Simulation summary

At the r²SCAN level, V_Ru (q = 0) (site 1 of 3) in orthorhombic O₈Ru₃W [Pmmm, orthorhombic] (supercell size: 24 atoms, reference: pure elements) shows a defect formation energy of 3.53 eV. At the r²SCAN level, a (110) slab of orthorhombic GaLaSb₂ [C222₁, orthorhombic] (8.5 Å thin film) (remark: doubtful: it includes the strain energy of another functional's geometry) shows a surface energy of 0.87 J/m2.